Calculated properties

With optB88-vdW, we obtain for Ba2Pd2TeSe (C2/m) (remark: doubtful: it includes the strain energy of another functional's geometry) an energy relative to the composition-weighted average of BaPdTe and BaPdSe in their P63/mmc forms of 7.995 meV/atom.